Computed values

clean GaAs(110), Cl atom (bonded to Ga of the surface) of reacted Cl2 (split into Cl (on As) and Cl (on Ga)), coverage 0.74 × 10¹⁴ cm⁻² by r2SCAN+rVV10 (remark: other products may be lower) → adsorbate–surface Cl–Ga bond length 2.18 angstrom, vertical offset Δz from the highest non-H atom of the pre-adsorption surface 1.6 angstrom